Q: What does r²SCAN give for HfNbC2 in R3m?
A: The electronic DOS in a window of about ±0.2 eV centered on the Fermi energy is 0.498 states/eV per atom and the average v_F is 3.130 10⁵ m/s.

Task: estimate the LDA result for Se2Br in C2/m, No. 12.
Answer: frequency of the lowest Γ-point optical mode (negative values denote imaginary frequencies) 45.88 1/cm

Q: What does HSE06 give for Ti3Mo2Ni intermetallic in P4/mmm, No. 123?
A: The average volume per atom is 15 Å3/atom.

Task: estimate the PBEsol result for CdTe5 (cadmium telluride) in P2/m, No. 10 (same cell size and shape as MnTe5).
Answer: electronic DOS in a window of about ±0.4 eV centered on the Fermi energy 0.457 states/eV per atom and maximum zone-centre phonon frequency ω_max of the modelled cell 139.2 1/cm

Q: What does LDA give for In6PSb4As in C2, No. 5 (remark: doubtful: it includes the strain energy of another functional's geometry)?
A: The E_f is -0.1 eV atom⁻¹.

Q: What does r²SCAN give for V5Ge (vanadium germanide) in Cmmm, No. 65?
A: The a is 4.135 Å, the b-axis lattice constant is 12.31 Å, the c is 3.141 Å, the ρ is 6.801 g/cc, the average nearest-neighbour interatomic distance is 2.556 Å and the distance from germanium to the closest atom in its first coordination shell is 2.597 Å.

Q: What does r2SCAN+D3(BJ)-ATM give for tetragonal SrZrO3?
A: The ε(0) is 42.
In experiments on SrZrO3 (perovskite, Pnma), the static permittivity is 30 (ceramic).

Q: What does TASK give for K2Au2Se3S in Amm2?
A: The reciprocal of the direction-averaged inverse hole effective mass is 1.711 m0.